First-principles data

A substitutional In impurity at the Ga site in orthorhombic GaZnMg6 (Amm2, no. 38) (site fraction 1/8) was studied in hybrid DFT (HSE06), where its mean density of states in a window of roughly ±0.4 eV centred on EF equals 0.339 states/eV per atom. A neutral missing O atom (site 3 of 8) in monoclinic Ti3NbO8 (Cm, no. 8) (36-site supercell) was studied in DFT (r2SCAN), where its mean density of states in a window of roughly ±0.4 eV centred on EF equals 0.472 states/eV per atom. A neutral Nb-on-Mn antisite defect in tetragonal Ru2MnNb (P4/mmm, no. 123) (32-site supercell) was studied in TASK, where its mean density of states in a window of roughly ±0.4 eV centred on EF equals 0.455 states/eV per atom, its spin polarization near the Fermi level equals 48.13 %, its total magnetic moment per cell equals 30.82 μB and its maximum local spin moment equals 4.079 μB. tetragonal AuScBa (P4/nmm, no. 129) was studied in OFR2, where its mean density of states in a window of roughly ±0.4 eV centred on EF equals 1.301 states/eV per atom. Within DFT (r2SCAN), a substitutional Si impurity at the Ge site (4-fold site) in orthorhombic CuIr4Ca2Ge3 (C222, no. 21) (site fraction 1/9) is found to have a mean density of states in a window of roughly ±0.4 eV centred on EF of 0.365 states/eV per atom. Er substituting for Ti in Ti2InN (P63/mmc) (1 in 16) was studied in hybrid DFT (HSE06), where its mean density of states in a window of roughly ±0.4 eV centred on EF equals 0.427 states/eV per atom, its spin polarization near the Fermi level equals -15.71 %, its total magnetic moment per cell equals 1.311 μB and its maximum local spin moment equals 2.518 μB. hexagonal InAgNi2 (P-6m2, no. 187) was studied in MS1, where its mean density of states in a window of roughly ±0.4 eV centred on EF equals 0.954 states/eV per atom. Within HISS, tetragonal W3Ta (P4/mmm, no. 123) is found to have a mean density of states in a window of roughly ±0.4 eV centred on EF of 0.317 states/eV per atom. A substitutional Lu impurity at the Y site in orthorhombic Mn2YPN (Cmcm, no. 63) (site fraction 1/6) was studied in BEEF-vdW, where its mean density of states in a window of roughly ±0.4 eV centred on EF equals 0.763 states/eV per atom, its spin polarization near the Fermi level equals -15.26 %, its total magnetic moment per cell equals 6.649 μB and its maximum local spin moment equals 1.024 μB. Within DFT (PBEsol), a substitutional Se impurity at the Cl site in tetragonal Bi2EuO4Cl (P4/mmm, no. 123) (site fraction 1/4) is found to have a mean density of states in a window of roughly ±0.4 eV centred on EF of 0.706 states/eV per atom, a spin polarization near the Fermi level of 87.66 %, a total magnetic moment per cell of 23.01 μB and a maximum local spin moment of 6.017 μB. Within DFT (PBEsol), Ag substituting for Ru (site 1 of 2) in Ru2IrCo3 (Amm2) (1 in 12) is found to have a mean density of states in a window of roughly ±0.4 eV centred on EF of 1.331 states/eV per atom, a spin polarization near the Fermi level of 2.42 %, a total magnetic moment per cell of 12.78 μB and a maximum local spin moment of 1.046 μB. Within DFT (r2SCAN), a neutral W-on-Mo antisite defect (next to 8 W) in trigonal Mo3W4Nb2 (P-3m1, no. 164) (36-site supercell) is found to have a mean density of states in a window of roughly ±0.4 eV centred on EF of 0.439 states/eV per atom.